With r2SCAN+rVV10, we obtain for perovskite BaTiO3 where K substitutes for 1 Ba and Ta substitutes for 1 Ti, per 8 formula units (one quasi-random cell, stress-free, space group Cm, pseudocubic axes a ≤ b ≤ c) (remark: this method missed its lab check; the cell is polar, so this may be a frozen ferroelectric's response) a soft-mode frequency along a of 174 cm-1, a soft-mode frequency along b of 174 cm-1, a soft-mode frequency along c of 180 cm-1, a soft-mode share of the ionic permittivity along a of 0.19, a soft-mode share of the ionic permittivity along b of 0.19 and a soft-mode share of the ionic permittivity along c of 0.16.

With DFT (LDA), we obtain for perovskite PbTiO3 with 6 Zr for Ti in 8 formula units (one quasi-random cell, stress-free, space group Cc, pseudocubic axes a ≤ b ≤ c) (remark: the same calculation in r2SCAN+rVV10 missed its lab check; the cell is polar, so this may be a frozen ferroelectric's response) a soft-mode frequency along a of 76 cm-1, a soft-mode frequency along b of 76 cm-1, a soft-mode frequency along c of 90 cm-1, a soft-mode share of the ionic permittivity along a of 0.29, a soft-mode share of the ionic permittivity along b of 0.29 and a soft-mode share of the ionic permittivity along c of 0.16.

With DFT-PBEsol, we obtain for KTaO3 with the perovskite structure ((110) film at 0% biaxial strain, space group Pm-3m, pseudocubic axes a ≤ b) (remark: the same calculation in r2SCAN+rVV10 missed its lab check; r2SCAN+rVV10 missed a lab check of how strain shifts anatase's soft mode; the soft mode is very sensitive to the pseudopotentials) a soft-mode frequency along a of 72 cm-1, a soft-mode frequency along b of 72 cm-1, a soft-mode frequency along c of 74 cm-1, a soft-mode share of the ionic permittivity along a of 0.97, a soft-mode share of the ionic permittivity along b of 0.97 and a soft-mode share of the ionic permittivity along c of 0.97.

Calculations on perovskite SrZrO3 with 1 Al and 1 Ta both substituting for Zr per 8 formula units (lowest arrangement found, stress-free, space group P-1, pseudocubic axes a ≤ b ≤ c) with r2SCAN+rVV10 (remark: this method missed its lab check) yield a soft-mode frequency along a of 66 cm-1, a soft-mode frequency along b of 66 cm-1, a soft-mode frequency along c of 66 cm-1, a soft-mode share of the ionic permittivity along a of 0.15, a soft-mode share of the ionic permittivity along b of 0.32 and a soft-mode share of the ionic permittivity along c of 0.24.

Calculations on the 8-formula-unit SrTiO3 perovskite supercell with 4 Ba substituted for Sr (one quasi-random cell, (110) film clamped to the lattice of SrRuO3, space group Cc, pseudocubic axes a ≤ b) with DFT-PBEsol (remark: the same calculation in r2SCAN+rVV10 missed its lab check; functionals give different space groups; for one orientation of the dopants; the cell is polar, so this may be a frozen ferroelectric's response; r2SCAN+rVV10 missed a lab check of how strain shifts anatase's soft mode; omits the quantum motion that keeps real SrTiO3 non-polar) yield a soft-mode frequency along a of 149 cm-1, a soft-mode frequency along b of 149 cm-1, a soft-mode frequency along c of 66 cm-1, a soft-mode share of the ionic permittivity along a of 0.11, a soft-mode share of the ionic permittivity along b of 0.11 and a soft-mode share of the ionic permittivity along c of 0.93.

With DFT-PBEsol, we obtain for GdScO3 with the perovskite structure ((111) film at +2% biaxial strain, space group P21/c, pseudocubic axes a ≤ b ≤ c) (remark: the same calculation in r2SCAN+rVV10 missed its lab check; r2SCAN+rVV10 missed a lab check of how strain shifts anatase's soft mode) a soft-mode frequency along a of 167 cm-1, a soft-mode frequency along b of 167 cm-1, a soft-mode frequency along c of 130 cm-1, a soft-mode share of the ionic permittivity along a of 0.22, a soft-mode share of the ionic permittivity along b of 0.22 and a soft-mode share of the ionic permittivity along c of 0.54.

Calculations on TiO2 in the rutile structure with Ti partially replaced by Ga and Mo (2 and 1, respectively, in 16 formula units) (lowest arrangement found, stress-free, space group Cm, the ideal rutile cell's axes a ≤ b) with DFT-PBEsol (remark: the same calculation in r2SCAN+rVV10 missed its lab check; functionals disagree on whether it's polar; the cell is polar, so this may be a frozen ferroelectric's response; undoped rutile TiO2 comes out much too soft) yield a soft-mode frequency along a of 48 cm-1, a soft-mode frequency along b of 48 cm-1, a soft-mode frequency along c of 58 cm-1, a soft-mode share of the ionic permittivity along a of 0.38, a soft-mode share of the ionic permittivity along b of 0.38 and a soft-mode share of the ionic permittivity along c of 0.45.

With DFT-PBEsol, we obtain for anatase TiO2 co-doped with 2 Mg and 4 Sb on Ti sites per 12 formula units (lowest arrangement found, stress-free, space group P-1, the ideal anatase cell's axes a ≤ b) (remark: the same calculation in r2SCAN+rVV10 missed its lab check) a soft-mode frequency along a of 257 cm-1, a soft-mode frequency along b of 99 cm-1, a soft-mode frequency along c of 374 cm-1, a soft-mode share of the ionic permittivity along a of 0.14, a soft-mode share of the ionic permittivity along b of 0.28 and a soft-mode share of the ionic permittivity along c of 0.11.

With DFT-PBEsol, we obtain for RP-phase Sr4Ti3O10 co-doped with 1 La and 1 Na at the Sr site per 2 f.u. (lowest arrangement found, stress-free, space group P1, the ideal Ruddlesden-Popper cell's axes a ≤ b) (remark: the same calculation in r2SCAN+rVV10 missed its lab check; the Ruddlesden-Popper cell can't hold tilts that may lower it; the cell is polar, so this may be a frozen ferroelectric's response) a soft-mode frequency along a of 96 cm-1, a soft-mode frequency along b of 112 cm-1, a soft-mode frequency along c of 339 cm-1, a soft-mode share of the ionic permittivity along a of 0.22, a soft-mode share of the ionic permittivity along b of 0.27 and a soft-mode share of the ionic permittivity along c of 0.41.

With DFT (LDA), we obtain for a (100) superlattice of anatase TiO2 and SiO2 (2 and 1 cation planes in turn, stress-free, space group P1, the ideal anatase cell's axes) (remark: the same calculation in r2SCAN+rVV10 missed its lab check) a soft-mode frequency along a of 277 cm-1, a soft-mode frequency along b of 150 cm-1, a soft-mode frequency along c of 326 cm-1, a soft-mode share of the ionic permittivity along a of 0.29, a soft-mode share of the ionic permittivity along b of 0.11 and a soft-mode share of the ionic permittivity along c of 0.10.

With r2SCAN+rVV10, we obtain for perovskite BaZrO3 with 1 Ba substituting for Zr and 1 O vacancy per 8 formula units (lowest arrangement found, stress-free, space group P1, pseudocubic axes a ≤ b ≤ c) (remark: this method missed its lab check; the cell is polar, so this may be a frozen ferroelectric's response) a soft-mode frequency along a of 36 cm-1, a soft-mode frequency along b of 36 cm-1, a soft-mode frequency along c of 36 cm-1, a soft-mode share of the ionic permittivity along a of 0.14, a soft-mode share of the ionic permittivity along b of 0.14 and a soft-mode share of the ionic permittivity along c of 0.27.

With r2SCAN+rVV10, we obtain for perovskite BaTiO3 with 1 Mg and 1 W both substituting for Ti per 8 formula units (lowest arrangement found, stress-free, space group Cm, pseudocubic axes a ≤ b ≤ c) (remark: this method missed its lab check; the cell is polar, so this may be a frozen ferroelectric's response) a soft-mode frequency along a of 87 cm-1, a soft-mode frequency along b of 87 cm-1, a soft-mode frequency along c of 143 cm-1, a soft-mode share of the ionic permittivity along a of 0.23, a soft-mode share of the ionic permittivity along b of 0.23 and a soft-mode share of the ionic permittivity along c of 0.16.

With DFT-PBEsol, we obtain for SrZrO3 in the perovskite structure with 1 Zn and 2 La substituting for Zr and Sr, respectively, per 8 f.u. (lowest arrangement found, stress-free, space group P1, pseudocubic axes a ≤ b ≤ c) (remark: the same calculation in r2SCAN+rVV10 missed its lab check; the cell is polar, so this may be a frozen ferroelectric's response) a soft-mode frequency along a of 116 cm-1, a soft-mode frequency along b of 151 cm-1, a soft-mode frequency along c of 207 cm-1, a soft-mode share of the ionic permittivity along a of 0.12, a soft-mode share of the ionic permittivity along b of 0.09 and a soft-mode share of the ionic permittivity along c of 0.10.

With DFT-PBEsol, we obtain for Ba-alloyed RP Sr5Ti4O13 (2 Sr → Ba per 2 f.u.) (lowest arrangement found, stress-free, space group Cc, the ideal Ruddlesden-Popper cell's axes a ≤ b) (remark: the same calculation in r2SCAN+rVV10 missed its lab check; functionals disagree on whether it's polar; the cell is polar, so this may be a frozen ferroelectric's response) a soft-mode frequency along a of 79 cm-1, a soft-mode frequency along b of 79 cm-1, a soft-mode frequency along c of 167 cm-1, a soft-mode share of the ionic permittivity along a of 0.42, a soft-mode share of the ionic permittivity along b of 0.42 and a soft-mode share of the ionic permittivity along c of 0.19.

Calculations on perovskite BaZrO3 with 2 Al substituting for Zr and 1 O vacancy per 8 formula units (lowest arrangement found, stress-free, space group Amm2, pseudocubic axes a ≤ b ≤ c) with DFT (LDA) (remark: the same calculation in r2SCAN+rVV10 missed its lab check) yield a soft-mode frequency along a of 131 cm-1, a soft-mode frequency along b of 131 cm-1, a soft-mode frequency along c of 68 cm-1, a soft-mode share of the ionic permittivity along a of 0.11, a soft-mode share of the ionic permittivity along b of 0.11 and a soft-mode share of the ionic permittivity along c of 0.12.

Calculations on a superlattice of alternating (001) layers of anatase TiO2 and SiO2 (5 and 1 cation planes in turn, stress-free, space group I-4m2, the ideal anatase cell's axes a ≤ b) with DFT-PBEsol (remark: the same calculation in r2SCAN+rVV10 missed its lab check; functionals give different space groups) yield a soft-mode frequency along a of 257 cm-1, a soft-mode frequency along b of 257 cm-1, a soft-mode frequency along c of 387 cm-1, a soft-mode share of the ionic permittivity along a of 0.41, a soft-mode share of the ionic permittivity along b of 0.41 and a soft-mode share of the ionic permittivity along c of 0.91.

With DFT (LDA), we obtain for a (111) superlattice of rock-salt MgO and ZnO (1 and 1 cation planes in turn, stress-free, space group R-3m, pseudocubic axes a ≤ b ≤ c) (remark: the same calculation in r2SCAN+rVV10 missed its lab check) a soft-mode frequency along a of 171 cm-1, a soft-mode frequency along b of 171 cm-1, a soft-mode frequency along c of 171 cm-1, a soft-mode share of the ionic permittivity along a of 0.30, a soft-mode share of the ionic permittivity along b of 0.30 and a soft-mode share of the ionic permittivity along c of 0.30.

With DFT (LDA), we obtain for a (110)-oriented rock-salt MgO/ZnO superlattice (3 and 1 cation planes in turn, stress-free, space group Pmmm, pseudocubic axes a ≤ b) (remark: the same calculation in r2SCAN+rVV10 missed its lab check) a soft-mode frequency along a of 154 cm-1, a soft-mode frequency along b of 154 cm-1, a soft-mode frequency along c of 208 cm-1, a soft-mode share of the ionic permittivity along a of 0.13, a soft-mode share of the ionic permittivity along b of 0.13 and a soft-mode share of the ionic permittivity along c of 0.12.

Calculations on rock-salt MgO with 1 Ga for Mg and 1 Li for Mg in 16 formula units (lowest arrangement found, stress-free, space group I4/mmm, pseudocubic axes a ≤ b ≤ c) with DFT (LDA) (remark: the same calculation in r2SCAN+rVV10 missed its lab check) yield a soft-mode frequency along a of 374 cm-1, a soft-mode frequency along b of 374 cm-1, a soft-mode frequency along c of 372 cm-1, a soft-mode share of the ionic permittivity along a of 0.15, a soft-mode share of the ionic permittivity along b of 0.15 and a soft-mode share of the ionic permittivity along c of 0.18.

With DFT-PBEsol, we obtain for KNbO3 with the perovskite structure ((111) film at +2% biaxial strain, space group Cm, pseudocubic axes a ≤ b ≤ c) (remark: the same calculation in r2SCAN+rVV10 missed its lab check; the cell is polar, so this may be a frozen ferroelectric's response; r2SCAN+rVV10 missed a lab check of how strain shifts anatase's soft mode) a soft-mode frequency along a of 247 cm-1, a soft-mode frequency along b of 236 cm-1, a soft-mode frequency along c of 236 cm-1, a soft-mode share of the ionic permittivity along a of 0.74, a soft-mode share of the ionic permittivity along b of 0.49 and a soft-mode share of the ionic permittivity along c of 0.49.

With DFT (LDA), we obtain for a (101) superlattice of rutile TiO2 and SnO2 (3 and 1 cation planes in turn, stress-free, space group P21/c, the ideal rutile cell's axes) (remark: the same calculation in r2SCAN+rVV10 missed its lab check; the rutile cell can't hold a distortion that may lower it; functionals disagree on whether it's polar; undoped rutile TiO2 comes out much too soft) a soft-mode frequency along a of 57 cm-1, a soft-mode frequency along b of 108 cm-1, a soft-mode frequency along c of 57 cm-1, a soft-mode share of the ionic permittivity along a of 0.46, a soft-mode share of the ionic permittivity along b of 0.23 and a soft-mode share of the ionic permittivity along c of 0.49.

Calculations on TiO2 in the rutile structure with Ti partially replaced by Zn and Sb (2 and 4, respectively, in 12 formula units) (lowest arrangement found, stress-free, space group Cmmm, the ideal rutile cell's axes a ≤ b) with DFT (LDA) (remark: the same calculation in r2SCAN+rVV10 missed its lab check; undoped rutile TiO2 comes out much too soft) yield a soft-mode frequency along a of 224 cm-1, a soft-mode frequency along b of 224 cm-1, a soft-mode frequency along c of 154 cm-1, a soft-mode share of the ionic permittivity along a of 0.17, a soft-mode share of the ionic permittivity along b of 0.17 and a soft-mode share of the ionic permittivity along c of 0.33.

With DFT-PBEsol, we obtain for perovskite BaTiO3 with 4 Na for Ba and 4 Nb for Ti in 8 formula units (one quasi-random cell, stress-free, space group Cc, pseudocubic axes a ≤ b ≤ c) (remark: the same calculation in r2SCAN+rVV10 missed its lab check; the cell is polar, so this may be a frozen ferroelectric's response) a soft-mode frequency along a of 82 cm-1, a soft-mode frequency along b of 85 cm-1, a soft-mode frequency along c of 85 cm-1, a soft-mode share of the ionic permittivity along a of 0.30, a soft-mode share of the ionic permittivity along b of 0.16 and a soft-mode share of the ionic permittivity along c of 0.16.

Calculations on perovskite BaZrO3 with 1 Mg and 2 Nb both substituting for Zr per 8 formula units (lowest arrangement found, stress-free, space group P4/m, pseudocubic axes a ≤ b ≤ c) with DFT-PBEsol (remark: the same calculation in r2SCAN+rVV10 missed its lab check) yield a soft-mode frequency along a of 77 cm-1, a soft-mode frequency along b of 77 cm-1, a soft-mode frequency along c of 103 cm-1, a soft-mode share of the ionic permittivity along a of 0.16, a soft-mode share of the ionic permittivity along b of 0.16 and a soft-mode share of the ionic permittivity along c of 0.49.